First-principles data

LaYCu2O2Se2 (space group P4mm) was studied in r2SCAN, where its E_form equals -2.19 eV/atom.
Au (space group R-3) was studied in r2SCAN+rVV10, where its E_form equals 0.06 eV/atom.
Hf8CN4 (space group R-3m) was studied in r2SCAN, where its E_form equals -1.36 eV/atom.
Within r2SCANh, Be15NiSe16 (space group C2/m) is found to have an E_form of -0.44 eV/atom.
Nb2PS2 (space group P63/mmc) was studied in r2SCAN+rVV10, where its E_form equals -1.17 eV/atom.
Within r2SCAN, ordered Rb0.25K0.75Cu3Se2 (space group P-3m1) is found to have an E_form of -0.51 eV/atom.
Within r2SCAN, Cs4WAs2Se2 (space group Ccc2) is found to have an E_form of -0.83 eV/atom.
Within r2SCAN+rVV10, Hf2TeS3 (space group C2/m) is found to have an E_form of -1.58 eV/atom.
C10CaThY6 (space group Pm) was studied in PBEsol, where its E_form equals -0.30 eV/atom.
Au3CuHf8 (space group P4/mmm) was studied in r2SCAN, where its E_form equals -0.38 eV/atom.
AsCoGe (space group P21/c) was studied in r2SCAN, where its E_form equals -0.11 eV/atom.
Within r2SCAN, Al6As8MgSi (space group P-42m) is found to have an E_form of -0.57 eV/atom.
Al2HfMgN4 (space group R-3m) was studied in r2SCAN, where its E_form equals -1.48 eV/atom.
Ca2N2Th (space group R-3m) was studied in r2SCAN+rVV10, where its E_form equals -1.29 eV/atom.
Within r2SCAN, CsPd4Te2 (space group Cmmm) is found to have an E_form of -0.49 eV/atom.
Within r2SCAN, Ni27Sn27Zr26 (space group F-43m) is found to have an E_form of -0.70 eV/atom.
Within r2SCAN+rVV10, Cs6F2Hg3 (space group P4/mbm) is found to have an E_form of -1.05 eV/atom.
Within PBEsol, Zn8B12O25 (space group P-43m) is found to have an E_form of -2.15 eV/atom.
Within r2SCAN+rVV10, HfPdS2 (space group P3m1) is found to have an E_form of -1.22 eV/atom.
Within r2SCAN+rVV10, Ca6Mg2As2Te5 (space group R-3m) is found to have an E_form of -1.66 eV/atom.
Within PBEsol, BiMg2ScO6 (space group R3) is found to have an E_form of -2.32 eV/atom.
N9ScTi9 (space group P-1) was studied in r2SCAN, where its E_form equals -1.90 eV/atom.
Co3IrPt4 (space group P-3m1) was studied in r2SCAN, where its E_form equals -0.04 eV/atom.
Within r2SCAN, Fe9GaNi2 (space group P-3m1) is found to have an E_form of -0.01 eV/atom.